DFT results

La$_3$Ir$_2$ (R$\bar{3}$, no. 148), (21$\bar{3}$1) face
functional: GGA-PBEsol
workfunction: 2.9 eV

Nb$_3$Al$_2$N (P4$_1$32, no. 213), (110) face
functional: r2SCAN meta-GGA
workfunction: 4.1 eV

TiTaTc$_2$ (Fm$\bar{3}$m, no. 225), (221) face
functional: r2SCAN meta-GGA
workfunction: 4.0 eV

Ho$_6$Ni$_2$Ga (Immm, no. 71), (110) face, ISPIN = 1
functional: r2SCAN meta-GGA
workfunction: 3.6 eV

Sr3CrN3 (P63/m), (11-22) surface, no spin
functional: r2SCAN meta-GGA
workfunction: 2.3 eV

Zr2TcRu (Fm-3m), (331) surface
functional: r2SCAN meta-GGA
workfunction: 3.9 eV

ZrCoCu (Imma, no. 74), (103) face
functional: r2SCAN meta-GGA
workfunction: 4.1 eV

Zr$_5$Ga$_3$C (P6$_3$/mcm, no. 193), (10$\bar{1}$2) face
functional: r2SCAN meta-GGA
workfunction: 4.0 eV

Ca$_3$YPt$_4$ (I4/mmm, no. 139), (314) face
functional: r2SCAN meta-GGA
workfunction: 2.9 eV

Nb$_3$Al$_2$ (P4/mbm, no. 127), (210) face
functional: r2SCAN meta-GGA
workfunction: 4.1 eV

Sr$_2$Cu$_3$Ge$_5$ (Ibam, no. 72), (021) face
functional: r2SCAN meta-GGA
workfunction: 3.8 eV

Sc$_4$AsS$_2$ (Cmcm, no. 63), (130) face
functional: r2SCAN meta-GGA
workfunction: 3.1 eV

HfTa$_2$Si$_6$ (C222, no. 21), (011) face
functional: r2SCAN meta-GGA
workfunction: 4.7 eV

Cd$_3$Bi$_4$As$_2$ (P$\bar{1}$, no. 2), (02$\bar{1}$) face
functional: r2SCAN+rVV10
workfunction: 4.2 eV

PdGeTe$_4$ (P2/m, no. 10), (111) face
functional: r2SCAN+rVV10
workfunction: 5.0 eV

MgNiIr (Imma), (013) surface
functional: r2SCAN meta-GGA
workfunction: 4.3 eV